Q: What does MACE-MPA-0 (machine-learned potential) give for Cs$_2$Sr$_4$BiSbO$_{10}$ (C2/m)?
A: The bulk modulus K is 79 GPa.

Q: What does optB88-vdW give for SrGeN$_2$ (001) (P2$_1$/c) (film thickness 5.2 Å) (remark: doubtful: it includes the strain energy of another functional's geometry)?
A: The E$_{surf}$ is 1.31 J m-2.

Task: estimate the r²SCAN+D3(BJ)-ATM result for ScNb$_2$Si$_2$ (100) (P4/mbm) (film thickness 10.3 Å).
Answer: workfunction 3.85 eV

Q: What does HSE06 give for FeCo$_4$ (10$\bar{1}$0) (P$\bar{3}$m1) (film thickness 8.5 Å) (remark: doubtful: it includes the strain energy of another functional's geometry)?
A: The E$_{surf}$ is 1.69 J m-2.

Task: estimate the PBEsol result for Ti$_2$Fe$_3$Sb$_2$ (R3m).
Answer: bulk modulus K 186 GPa

Task: estimate the r²SCAN result for Al substituting for Pt in orthorhombic PtSi (Pnma) (1 in 16) (remark: doubtful).
Answer: D(E) averaged from about 0.4 eV below to about 0.4 eV above E$_F$ 0.243 states/eV per atom

Task: estimate the HSE03 result for Ta$_2$WC$_3$ (I4/mmm).
Answer: D(E) averaged from about 0.2 eV below to about 0.2 eV above E$_F$ 0.334 states/eV per atom

Task: estimate the r²SCAN result for KAg$_3$Te$_2$ (110) (C2/m) (film thickness 13.0 Å).
Answer: avg. NN distance r$_{NN}$ 2.880 angstrom, film thickness t from the outermost nuclear positions 11.88 angstrom and minimum interatomic distance 2.635 angstrom